Simulation summary

| Formula | Space group | Theory | Result |
|---|---|---|---|
| Na4PdGeO6 | C2 | r2SCAN with spin–orbit coupling | VB spin splitting 87 meV; conduction-band spin splitting Δc 9 meV |
| Rb5O2Br | Cmcm, #63 | r2SCAN with spin–orbit coupling | VB spin splitting 0.00 meV; valence-band spin-splitting strength αv 0.00 eV Å; conduction-band spin splitting Δc 0.00 meV; conduction-band spin-splitting constant α 0.00 eV Å |
| pseudowollastonite-type SrSiO3 | - | r2SCAN with spin–orbit coupling | VB spin splitting 0.00 meV; valence-band spin-splitting strength αv 0.00 eV Å; conduction-band spin splitting Δc 0.00 meV; conduction-band spin-splitting constant α 0.00 eV Å |
| SrAu2O2 | I4_1/amd, #141 | r2SCAN with spin–orbit coupling | VB spin splitting 0.00 meV; valence-band spin-splitting strength αv 0.00 eV Å; conduction-band spin splitting Δc 0.00 meV; conduction-band spin-splitting constant α 0.00 eV Å |
| Na5AgCl6 | C2/m, #12 | r2SCAN with spin–orbit coupling | VB spin splitting 0.00 meV; valence-band spin-splitting strength αv 0.00 eV Å; conduction-band spin splitting Δc 0.00 meV; conduction-band spin-splitting constant α 0.00 eV Å |
| BiScO3 | C2/m, #12 | r2SCAN with spin–orbit coupling | VB spin splitting 0.00 meV; valence-band spin-splitting strength αv 0.00 eV Å; conduction-band spin splitting Δc 0.00 meV; conduction-band spin-splitting constant α 0.00 eV Å |
| C6H6BrN5 | P2_1, #4 | r2SCAN with spin–orbit coupling | VB spin splitting 15 meV; valence-band spin-splitting strength αv 0.12 eV Å; conduction-band spin splitting Δc 0.00 meV |
| K3TcO4 | Pmn2_1, #31 | r2SCAN with spin–orbit coupling | VB spin splitting 0.00 meV; conduction-band spin splitting Δc 0.00 meV |
| Rb3Ti3P7S25 | P6_3, #173 | r2SCAN with spin–orbit coupling | VB spin splitting 0.00 meV; conduction-band spin splitting Δc 0.00 meV |
| C16H10AgClN2O4 | Pc, #7 | r2SCAN with spin–orbit coupling | VB spin splitting 2 meV; conduction-band spin splitting Δc 0.00 meV |
| K2Tc3S6 | C2/c, #15 | r2SCAN with spin–orbit coupling | VB spin splitting 0.00 meV; valence-band spin-splitting strength αv 0.00 eV Å; conduction-band spin splitting Δc 0.00 meV; conduction-band spin-splitting constant α 0.00 eV Å |
| K5AgO2Te | P4/mmm, #123 | r2SCAN with spin–orbit coupling | VB spin splitting 0.00 meV; valence-band spin-splitting strength αv 0.00 eV Å; conduction-band spin splitting Δc 0.00 meV; conduction-band spin-splitting constant α 0.00 eV Å |